[DFT-r2SCAN] amorphous Ga-Zn mixed oxide with a molar Ga-to-Zn ratio of 1:1, Ga atom (neighbours O at 1.81, 1.84, 1.84 and 1.87 Å; nearest metal Ga at 3.00 Å; 4.94 Å from the defect) at an O vacancy (charge +1; the missing O was bonded to 2 Ga and 1 Zn; nearest metals Ga at 1.8 Å, Zn at 2.5 Å, Ga at 2.7 Å, Zn at 3.6 Å and Ga at 3.7 Å) (remark: not checked against measurements; a learned potential made the glass; this method's Ga and In couplings were 30 to 70% too small in two measured radicals; the isotropic part lacks core polarization; this form is never the stable one in HSE06): ⁶⁹Ga Fermi-contact hyperfine constant = 64.9 MHz, smallest-magnitude principal component of the ⁶⁹Ga HFC tensor = 61.3 MHz, intermediate-magnitude principal value of the ⁶⁹Ga hyperfine tensor = 61.8 MHz, largest-magnitude ⁶⁹Ga A-tensor principal component = 71.5 MHz
[DFT-PBEsol] 4H-carborundum, Fe_{i} defect, 4H, q = -2 (remark: from a small supercell, whose images affect the defect strongly): Fe self-force constant along the softest principal axis = 21.7 eV/Å², on-site force constant of Fe along the intermediate principal axis = 21.7 eV/Å², maximum principal value of the onsite force-constant tensor Φii of the iron atom = 22.5 eV/Å²
[rev-vdW-DF2] hydroxylated α-cristobalite SiO2(101) with 4.9 OH/nm² as single silanols, ordered monolayer of the silanetriol C8H20O3Si (O-H* + R-Si(OH)3 → O-Si(OH)2R* + H2O, R = octyl), grafting density 4.9 molecules/nm², 2 per simulation cell (remark: this kind of calculation missed its lab check; such tilts were far too large; the silanes aren't cross-linked): average inclination of the tails to the substrate normal = 9.5 °
[DFT-r2SCAN] Ti(hcp)/Ru(hcp) interface in the (0001)/(0001) orientation, intermixed interface with ~25% of atoms randomly swapped between its two planes, lowest-energy of 3 small models, bottom crystal first, 13:16 matched surface cells, up to 1.1% strain, close-packed rows mutually rotated by 14° (remark: this method missed its lab check; the mixing is imposed, and needn't be stable): work of adhesion per unit area for Ru atop Ti, including the energy of reversing the intermixing = 5.56 J m-2